Computed values

N occupying the oxygen site in a-InGaZnO4, O site with bonds of 1.85 Å to Ga, 2.05 Å to Zn, and 2.16 and 2.55 Å to In before substitution by HSE06 hybrid DFT (remark: a learned potential made the glass; not checked against measurements, and a related check on crystals missed; the RPA puts such levels lower in energy; one site in one model) -> transition level below conduction band (+1/-1) 0.83 eV
one N atom replacing one O atom in amorphous Ga-Zn oxide (Ga:Zn atomic ratio 5:1), at an O site with original bond lengths of 1.81 and 1.84 Å (Ga–O) and 2.08 Å (Zn–O) by HISS (remark: a learned potential made the glass; not checked against measurements, and a related check on crystals missed; a single hole may be bound too weakly; one site in one model) -> transition level below conduction band (+1/0) 2.39 eV, transition level below conduction band (0/-1) 1.79 eV, transition level above valence band (+1/0) 1.94 eV, transition level above valence band (0/-1) 2.54 eV
one F atom replacing one O atom in amorphous In-Ga-Zn oxide (In:Ga:Zn atomic ratio 1:4:1), O site originally coordinated by three Ga atoms at 1.83, 1.87 and 1.97 Å by r2SCAN meta-GGA (remark: a learned potential made the glass; not checked against measurements; one site in one model; the ion has left its site, so it's more like an interstitial near a neutral vacancy) -> transition level below conduction band (+1/-1) -0.61 eV
interstitial O in amorphous In-Ga-Zn-O with an In:Ga:Zn atomic ratio of 2:1:1, at a site where it rests at charge 0 as a peroxide ion, with O bonded to In at 2.25 Å, In at 2.38 Å, In at 2.43 Å, and O bonded to In at 2.27 Å, Ga at 2.34 Å, In at 2.47 Å by HSE06 (relaxed in HSE06) (remark: a learned potential made the glass; not checked against measurements, and a related check on crystals missed; the RPA puts such levels lower in energy; one site in one model; includes a lasting rearrangement of the glass) -> transition level below conduction band (0/-2) 0.78 eV